First-principles data

Co2Ni3Pd [R-3m, no. 166]
functional: r2SCAN with spin–orbit coupling
MAE per unit volume: 1.06 MJ/m³
magnetic anisotropy energy (MAE): 0.091 meV per magnetic atom
magnetocrystalline anisotropy field μ₀H_A: 2.4 T
κ (magnetic hardness): 1.04
upper bound on (BH)_max: 244 kJ/m³

MnCu5Au2 [I4/mmm]
functional: r2SCAN with spin–orbit coupling
orbital moment μL of Mn for spins parallel to the c axis: 0.015 μ_B
orbital moment per Mn atom (M ∥ a): 0.003 μ_B

Ca8Cu2Au [Cm, no. 8]
functional: r²SCAN
modulus of the gold nuclear quadrupole coupling e²Qq/h: 126 MHz
max. NQR freq. (Au): 63.4 MHz

Ti6IrSe2 [P-62m]
functional: r²SCAN
Vzz(Ir): 36.8 ×10²¹ V/m²
EFG asymmetry parameter η at the Ir site: 0.00
modulus of the iridium nuclear quadrupole coupling e²Qq/h: 726 MHz
max. NQR freq. (Ir): 363 MHz

CsHgHfTe3 [P-1]
functional: r2SCAN+rVV10
modulus of the mercury nuclear quadrupole coupling e²Qq/h: 212 MHz
max. NQR freq. (Hg): 109 MHz
EFG asymmetry parameter η at the Hf site: 0.07

Ag2HgSiSe2S2 [Fmm2]
functional: r²SCAN
EFG asymmetry parameter η at the Si site: 0.67

TiFePtGa [F-43m]
functional: r2SCAN with spin–orbit coupling
orbital moment μL of Fe for spins parallel to the c axis: 0.025 μ_B
orbital moment per Fe atom (M ∥ a): 0.028 μ_B
orbital moment per Pt atom (M ∥ a): 0.008 μ_B

Pd2AuSn4 [R-3m, no. 166]
functional: r²SCAN
Vzz(Au): -19.5 ×10²¹ V/m²
EFG asymmetry parameter η at the Au site: 0.00

Ge5Te4S [Imm2, no. 44]
functional: r2SCAN with spin–orbit coupling
remark: The undoped crystal's own electrons and holes change the coefficient by 10 μV/K or more up to 10¹⁹ per cm³ at 600 K and up to 10¹⁹ at 900 K, and the second set's often at heavier doping and lower temperature too. Those values hang on the gap, and on giving electrons and holes the same relaxation time. r2SCAN usually makes a gap too narrow
intrinsic c-axis thermopower at 900 K: 37 μV/K

rhombohedral As(0001)/hexagonal ZnS(0001)A [4H polytype] junction
functional: r2SCAN+rVV10
remark: this method failed a lab check: work of separation
ideal work of separation: 0.51 J/m^2

wurtzite zinc oxide, point defect Ga_Zn
functional: HSE
remark: further charges may be stable
(0/+1) thermodynamic transition level above the valence band edge: 2.49 eV
lab value: ZnO (wurtzite, P63mc): defect level below the conduction band = 54.6 meV (for Ga, 4.2 K, shallow donor, Zn site)

BaLa2In2O7 [P42/mnm], La on Ba's site, in the growth that favours it most
functional: r2SCAN with HSE06 band edges
E_form (EF at midgap): 0.14 eV